Compound	Space group	Case	Functional	Remark	Result
cubic Ir	#225	migration of the Br interstitial, in 1 bar HBr + 1 bar H2, dilute limit assumed, compound phases excluded	r2SCAN+rVV10 + harmonic transition-state theory on rescaled r2SCAN geometries and vibrations	not checked against measurements; the small cell strains the interstitial, raising its energy; the small cell strains the saddle, raising its energy	log10 of the permeability in atoms/(m s) (100 °C) -157.8; log10 of the permeability in atoms/(m s) (400 °C) -79.8; log10 of the permeability in atoms/(m s) (800 °C) -43.6
CuAl2	I4/mcm	Br migration by the interstitial mechanism, in the fastest direction, along [001], under 1 bar of Br2, as if the solution stayed dilute and no compound formed	PBEsol + harmonic transition-state theory on rescaled r2SCAN geometries and vibrations	not checked against measurements; the small cell strains the interstitial, raising its energy; the small cell strains the saddle, raising its energy; the whole cell distorts at a saddle, so it may depend much on the cell's size; one saddle of the network is mostly a move of host atoms, with an assumed prefactor; one hop wasn't confirmed by a DFT saddle, so a barrier may be higher	log10 of the permeability in atoms/(m s) (100 °C) -27.0; log10 of the permeability in atoms/(m s) (400 °C) -7.0; log10 of the permeability in atoms/(m s) (800 °C) 2.3
RuAl	Pm-3m	P migration by the interstitial mechanism, under 1 bar each of PH3 and H2, as if the solution stayed dilute and no compound formed	RPBE + harmonic transition-state theory on rescaled r2SCAN geometries and vibrations	not checked against measurements	log10 of the permeability in atoms/(m s) (100 °C) -18.9; log10 of the permeability in atoms/(m s) (400 °C) -0.3; log10 of the permeability in atoms/(m s) (800 °C) 8.5
Ru	P63/mmc	C migration by the interstitial mechanism, in the fastest direction, along [001], under 1 bar each of CH4 and H2, as if the solution stayed dilute and no compound formed	RPBE + harmonic transition-state theory on rescaled r2SCAN geometries and vibrations	the same calculation in r2SCAN missed its lab check on diffusivities	log10 of the permeability in atoms/(m s) (100 °C) -25.3; log10 of the permeability in atoms/(m s) (400 °C) -1.6; log10 of the permeability in atoms/(m s) (800 °C) 9.6
cubic TiN	#225	migration of the S interstitial, at rest S takes a site of N and pushes that atom out, under 1 bar each of H2S and H2, as if the solution stayed dilute and no compound formed	r2SCAN+rVV10 + harmonic transition-state theory on rescaled r2SCAN geometries and vibrations	not checked against measurements; the small cell strains the interstitial, raising its energy; the small cell strains the saddle, raising its energy	log10 of the permeability in atoms/(m s) (100 °C) -120.7; log10 of the permeability in atoms/(m s) (400 °C) -58.0; log10 of the permeability in atoms/(m s) (800 °C) -28.7
tetragonal Ru2Al3	#139	migration of the F interstitial, along the fastest axis, which lies in the (001) plane, F2 pressure of 1 bar, dilute-solution approximation, ignoring compound phases	r2SCAN + harmonic transition-state theory	not checked against measurements; the barrier differs much at the rougher settings that chose the path	log10 of the permeability in atoms/(m s) (800 °C) 16.4
cubic Mo3Si	#223	migration of the F interstitial, in 1 bar HF + 1 bar H2, dilute limit assumed, compound phases excluded	PBEsol + harmonic transition-state theory on rescaled r2SCAN geometries and vibrations	not checked against measurements	log10 of the permeability in atoms/(m s) (100 °C) -51.6; log10 of the permeability in atoms/(m s) (400 °C) -20.7; log10 of the permeability in atoms/(m s) (800 °C) -6.4
cubic Ni3Si	#221	migration of the O interstitial, in 1 bar H2O + 1 bar H2, dilute limit assumed, compound phases excluded	RPBE + harmonic transition-state theory on rescaled r2SCAN geometries and vibrations	not checked against measurements	log10 of the permeability in atoms/(m s) (100 °C) -36.0; log10 of the permeability in atoms/(m s) (400 °C) -10.8; log10 of the permeability in atoms/(m s) (800 °C) 1.1